Computed values

HfO2 in the tetragonal P42/nmc phase with 6.25% barium and 6.25% tungsten substitution on the cation sublattice (cell and ions relaxed to zero stress, single Hf28Ba2W2O64 SQS cell) was studied in r²SCAN+rVV10 (remark: not checked against measurements; the tetragonal cell is distorted, and is tetragonal only on average), where its shortest pseudocubic lattice parameter equals 5.116 Å, its pseudocubic lattice parameter bpc, with apc ≤ bpc ≤ cpc equals 5.140 Å and its largest pseudocubic lattice parameter equals 5.198 Å. An O atom (bonded to 2 In and 1 Zn; 3.68 Å from the defect) at an O vacancy (charge +2; the missing O was bonded to 2 In and 2 Zn; nearest metals Zn at 2.3 Å, In at 2.3 Å, In at 2.4 Å, Zn at 2.9 Å and Zn at 3.2 Å) in In-Ga-Zn oxide (amorphous, 1:1:2 metal atomic ratio) was studied in HSE06 on r²SCAN geometries (remark: such values missed their lab check; a learned potential made the glass; includes a lasting rearrangement of the glass), where its NQCC C_Q for ¹⁷O equals 4.26 MHz. Interstitial potassium (K_i) in alpha-quartz SiO2 (charge 0, spin 1/2, about C1 symmetry, nucleus: O with 2 Si at 1.61 to 1.74 Å and 1 K at 2.40 Å, 1.74 Å from the atom with the most spin) was studied in PBEsol on HSE06 geometries (remark: this charge is never the stable one), where its Fermi contact hyperfine coupling a_iso of ¹⁷O equals -39.2 MHz, its ¹⁷O anisotropic HFCC A_aniso (A∥ = A_iso + 2A_aniso) equals -2.33 MHz, its CQ(¹⁷O) equals -5.96 MHz and its spin density integrated over the atom's Voronoi cell equals 0.025 electrons. Tungsten substituting for hafnium next to interstitial hydrogen (W_Hf–H_i) in ordered Hf0.5Zr0.5O2 [Pc, #7] (polar orthorhombic phase, Hf and Zr in alternate (001) planes, charge -2, C1 symmetry, local vibrational mode: the highest of 3, mainly a stretch of W-H) was studied in r2SCAN meta-GGA, where its kinetic energy distribution (KED) fraction for the H atom in the defect equals 0.99. the vapor-phase conversion of WH3Cl3 and SiH4 into WH4Cl2 and SiH3Cl by exchange of ligands was studied in transition-state theory with Eckart tunneling on ωB97M-V//ωB97X-D3(BJ) (remark: not checked against measurements), where its log10 of the reaction efficiency k/k_coll at 100 °C in the high-pressure limit equals -13.1, its log10 of the reaction efficiency k/k_coll at 200 °C in the high-pressure limit equals -11.2, its log10 of the reaction efficiency k/k_coll at 300 °C in the high-pressure limit equals -9.9 and its log10 of the reaction efficiency k/k_coll at 400 °C in the high-pressure limit equals -9.0. a 3-atom Fe cluster on TiN(111) terminated by a complete F layer at the positions of the next N layer (most stable structure located, not reacted with the substrate) was studied in RPBE (remark: the same calculation in r2SCAN+rVV10 missed its lab check; rests on an intact structure that is metastable against reacting with the surface; an idealized termination), where its average adatom–adatom binding energy per atom of the cluster, isolated-adatom reference (positive = attractive) equals 1.21 eV, its energy required to detach a single atom from the cluster onto the bare surface as an isolated adatom equals 1.97 eV, its formation energy per metal atom (reference: bulk metal) equals 2.71 eV and its Eb = (E_slab + n E_atom − E_cluster/slab)/n equals 1.56 eV. Within r²SCAN+rVV10//rev-vdW-DF2, *Zr(CH3)2 + *H → *Zr(CH3) + *CH4 on ZrAl3(110) (D0₂₃, Al-terminated) (remark: this method puts whole depositions too far uphill) is found to have a reaction energy with each species adsorbed separately of 0.48 eV. Within HSE06 hybrid DFT, nitrogen substituting for oxygen next to interstitial hydrogen (N_O–H_i) in MgO [Fm-3m, #225] (charge +1, spin 1/2, about Cs symmetry, nucleus: N with 1 H at 1.02 Å and 6 Mg at 2.17 to 2.30 Å, part of the defect and with the most spin) is found to have a p-orbital spin population in the atom's PAW sphere of 0.487 electrons.